| Crystal | Symmetry | System | Functional | Remark | Result |
|---|---|---|---|---|---|
| MoTa6W5 | #71 | neutral Ta monovacancy (next to 1 Mo and 7 W), supercell size: 24 atoms, reference: pure elements | HSE06 | doubtful: it includes the strain energy of another functional's geometry | formation energy 5.5 eV |
| Cu2O10P2U | #12 | Cl dopant on an O site (site 4 of 4), 1 out of 20 | r2SCAN | doubtful | total spin magnetic moment of the cell 0.011 μB; maximum local spin moment 0.618 μB |
| B2HgO6Sn | #148 | neutral B monovacancy, 40 atoms/cell | r2SCAN | - | average outward breathing displacement of the defect's nearest neighbours 0.019 Å; greatest distance moved by any host atom 0.070 Å |
| CHfZr | #156 | neutral Zr monovacancy, supercell size: 27 atoms, reference: pure elements | HSE06 | doubtful: it includes the strain energy of another functional's geometry | formation energy 4.9 eV |